First-principles data

Crystal, Space group, System, Theory, Remark, Result
gas-phase dissociative ionization e⁻ + Zn(OiPr)2 → Zn(OiPr) + OiPr⁺ (rearranged) + 2 e⁻, -, -, ωB97M-V//ωB97X-D3(BJ), not checked against measurements, thermodynamic threshold (T = 0 K) 9.21 eV
gaseous AsHCl2, -, name: dichloroarsine, binary-encounter-Bethe (BEB) theory on Hartree-Fock orbitals with an ωB97M-V threshold, not checked against measurements, peak electron-impact total ionization cross section (TICS) 10.1 Å²; position of the maximum in the electron ionisation cross-section 67 eV
ZnS, F-43m, "slip by 1/2[1-10] on (111), in the shuffle set, with 2×10²⁰ free holes per cm³", HSE06 on r2SCAN geometries, not checked against measurements, unstable stacking fault energy γ_usf with relaxation only normal to the slip plane 947 mJ/m²
cubic Ir, "Fm-3m, #225", "Ir vacancy at the 1/2⟨110⟩ edge dislocation, Burgers vector b = 1/2⟨110⟩, ξ = ⟨112⟩, glide on (111), linear defect density of 1 per 9.4 Å", DFT-PBEsol, -, lowest-energy site to core center distance 2.9 angstrom; excess Voronoi volume of its most stable site in the clean dislocation core -1.8 %
gas-phase dissociative electron attachment e⁻ + Sb(vinyl)2 → Sb(vinyl)⁻ + C2H3, -, -, r2SCAN-D4//ωB97X-D3(BJ), not checked against measurements, thermodynamic threshold (T = 0 K) 1.38 eV
free-standing 2H-MoTe2 monolayer with an N interstitial inside the layer, -, -, DFT-HSE06, a charge is only barely stable, most stable charge state for E_F at midgap 0.00 e; maximum stable charge state 1 e; lower limit of the stable charge-state range -1 e
wurtzite AlN, "P63mc, #186", "Mn atom occupying an Al lattice site, neutral charge state, spin moment 4 μ_B, defect density 1×10²⁰ cm⁻³", PBEsol (partly with r2SCAN force constants) + T-matrix and Boltzmann transport, the same calculation in r2SCAN missed its lab check; leaves out scattering by the defect's spin or reorientation; sensitive to a small gap between the defect's levels, ⟨τ_ph-def⁻¹⟩ at 2 THz (IFC perturbation only) 2.0 ns⁻¹; ⟨τ_ph-def⁻¹⟩ at 3 THz (IFC perturbation only) 12 ns⁻¹; ⟨τ_ph-def⁻¹⟩ at 4 THz (IFC perturbation only) 51 ns⁻¹; ⟨τ_ph-def⁻¹⟩ at 6 THz (IFC perturbation only) 140 ns⁻¹; ⟨τ_ph-def⁻¹⟩ at 8 THz (IFC perturbation only) 80 ns⁻¹; ⟨τ_ph-def⁻¹⟩ at 12 THz (IFC perturbation only) 49 ns⁻¹
monoclinic Au4Ca5, "P21/c, #14", r2SCAN-optimized geometry with lattice parameters c < a < b, PBEsol + Boltzmann transport with a constant relaxation time, the same calculation in r2SCAN missed its lab check on Hall coefficients for a constant mean free path, orientationally averaged weak-field ordinary Hall coefficient at 295 K -4.10 ×10⁻¹⁰ m³/C